Calculated properties

Formula; Space group; Case; Method; Remark; Result
BiCuSr; P-6m2, no. 187; (11-20) face, 13.6-Å-thick slab; hybrid DFT (HSE06); doubtful: it includes the strain energy of another functional's geometry; surface formation energy 0.69 J m-2
MoSe₄Sn; -; Te_{Se} (next to 2 Mo and 1 Sn) in a sheet, 1 in every 24 substituted; hybrid DFT (HSE06); doubtful: it includes the strain energy of another functional's geometry; ΔE_sub 0.42 eV
K₃Nb₂O₉Zr; P-3m1, no. 164; -; DFT (r2SCAN); -; "lattice parameter along the a axis 5.739 Å; lattice parameter c 7.035 Å"
Rh₃Ti₅; P6₃/mcm, no. 193; -; SCAN; -; electronic DOS in a window of about ±0.4 eV centered on the Fermi energy 1.065 states/eV per atom
LaBiAl2O6; R3; neutral antisite bismuth on the aluminum sublattice (site 2 of 2), 40-site supercell, all Δμ = 0 relative to the elemental phases; MACE-MPA-0+D3(BJ) (machine-learned potential); -; formation enthalpy 8.25 eV
1T-TiSe2; P-3m1; Cd substituting for Ti, 1 in 9; rVV10; -; electronic DOS in a window of about ±0.4 eV centered on the Fermi energy 0.379 states/eV per atom
A15 V3Sb; Pm-3n; -; HSEsol; -; electronic DOS in a window of about ±0.4 eV centered on the Fermi energy 0.351 states/eV per atom
davemaoite (monocalcium silicate); Pm-3m, no. 221; Fe_{Si}, 1 in every 8 substituted; DFT (r2SCAN); -; ΔE_sub 5.08 eV